crystal  symmetry  system  method  remark  average band velocity magnitude at E_F [10⁵ m/s]
LaBr2  R3m  -1.2% biaxial strain in the (0001) plane  LDA  -  1.129
Ir2ZnAl  P4/mmm  -  HSE06  doubtful  11.50